DFT results

With r2SCAN meta-GGA, we obtain for YCo2Si2 in I4/mmm, #139 (at 5 GPa) an electronic density of states near the Fermi level (within about 0.2 eV) of 0.455 states/eV per atom.